Simulation summary

With HSE06 hybrid DFT, we obtain for tetragonal SmIn₂O₄Cl [P4/mmm] (lattice fixed to that of SmBi₂O₄Cl) a net spin moment of 0.62 μ_B/atom. With r2SCAN+D3(BJ), we obtain for trigonal ZrTaSTe₃ [P3m1] (ε_biax = -3% in the (0001) plane) a unit cell dimension a of 3.621 angstrom, a c lattice constant of 13.50 angstrom, a density of 7.440 g/cc, a mean nearest-neighbor separation of 2.723 angstrom, a minimum first-shell distance around Te of 2.801 angstrom and a largest Te–ligand distance in the first coordination shell of 2.854 angstrom. With HSE06 hybrid DFT, we obtain for tetragonal ordered Ga₀.₂Al₀.₈As [I4̄m2] a theoretical E_g^dir of 2.156 eV, an isotropic shear modulus μ (Hill approximation) of 45.48 GPa, a VRH Young's modulus of 113.6 GPa, a ν_VRH of 0.249, a Vickers hardness (empirical model) of 6.867 GPa and a longitudinal wave velocity of the polycrystalline aggregate of 5.825 km/s. With DFT (PBEsol), we obtain for hexagonal VCoSi [P6̄2m] (lattice fixed to that of MnCoSi) a DOS near E_F (about ±0.2 eV) of 1.091 states/eV per atom, a spin polarization around the Fermi energy of -1.81 % and a maximum site-projected spin moment of 0.036 μ_B. With MS2, we obtain for Pt2Te [P63/mmc] (remark: doubtful: it includes the strain energy of another functional's geometry) a heat of formation of -0.18 eV atom⁻¹. With HSE06 hybrid DFT, we obtain for WC-type zirconium monotelluride ([112̄0] axis strained uniaxially by -1.2%) a DOS near E_F (about ±0.2 eV) of 0.094 states/eV per atom. Calculations on orthorhombic Ru₂PtNiSi₄ [Amm2] with PET-OMat-S (machine-learned potential) yield a heat of formation of -0.50 eV atom⁻¹. Calculations on monoclinic scandium pyrogermanate [C2/c] with DFT (PBEsol) yield a heat of formation of -2.62 eV atom⁻¹.